{"compound": "intermetallic Ti6ZnSn(312) slab", "space_group": "Pm-3", "method": "r2SCAN", "γ_surf [J m-2]": 1.9}
{"compound": "Nb3Tc2", "space_group": "I4/mmm", "method": "r2SCAN", "magnetic moment [μB per atom]": 0.0}